DFT results

| Formula | Case | Theory | μ(R = 0.3 Å) [D] | μ(R = 0.35 Å) [D] | μ(R = 0.4 Å) [D] | μ(R = 0.45 Å) [D] | μ(R = 0.5 Å) [D] | μ(R = 0.6 Å) [D] |
|---|---|---|---|---|---|---|---|---|
| an isolated pair of neutral Ca and Os atoms | lowest electronic state found, positive if the Os end is positive | scalar-relativistic r²SCAN | 4.54 | 3.58 | 2.77 | 1.28 | -0.37 | -1.08 |